1. CHCHCC adsorbed on Si/Ti-terminated C54-TiSi2(131) (axes a < b < c): RPBE//rev-vdW-DF2 (remark: the same calculation in rev-vdW-DF2 missed its lab check) formation energy w.r.t. CH₄(g) + H₂(g) 5.69 eV
2. interstitial Cl in amorphous Ga-Zn oxide (Ga:Zn = 1:5), at a site where it rests at charge -1 as a chloride ion, with Cl bonded to Zn at 2.33 Å, Zn at 2.46 Å, Zn at 2.58 Å, Fermi level at the conduction band minimum, against ½Cl2: HSE06 (relaxed in HSE06) (remark: a learned potential made the glass; not checked against measurements; one site in one model; includes a lasting rearrangement of the glass) E^f (q = -1) -1.11 eV